[r2SCAN+rVV10] rhombohedral Bi2Se3 (R-3m), Y substituting for Bi, 1 in 14: lattice parameter a = 4.143 Å, c-axis length = 29.35 Å, average bond length at the dopant site (6 nearest neighbors) = 2.882 Å, ΔV_atom/V_atom = 0.169 %
[r²SCAN] A15 Mo3Ge, Fe-for-Mo substitution, site fraction 1/24: lattice parameter a = 4.926 Å, average bond length at the dopant site (14 nearest neighbors) = 2.847 Å, ΔV_atom/V_atom = -0.519 %